With r2SCAN meta-GGA, we obtain for LaNi2As2 in I4/mmm a ratio of the second-greatest to the greatest of the three principal plasma energies of 0.88, a share of sunlight that a flat surface absorbs of 45 %, a transmittance of daylight through a film 10 nm thick of 37 %, a plasmonic quality −ε1/ε2 at 633 nm of 0.05, a reflectance at 633 nm of 53 % and a contrast of the reflectance between polarisations at 633 nm of 24 points.
Calculations on Mg3NiO4 in #221 (temperature: 300) with Boltzmann equation in PET-OMat, on a structure that the potential relaxed and DFT didn't (remark: without scattering by spins) yield a lattice thermal conductivity along b at 300 K by the Boltzmann equation in a learned potential of 26.32 W/(m K) and a lattice thermal conductivity along c at 300 K by the Boltzmann equation in a learned potential of 26.32 W/(m K).
With r2SCAN meta-GGA, we obtain for Sr3Ca3Pb2O8 in R3m a formation energy of -2.57 eV per atom.
With r2SCAN+rVV10, we obtain for Be3TeSe2(010) in #36 a surface energy of 0.59 J/m².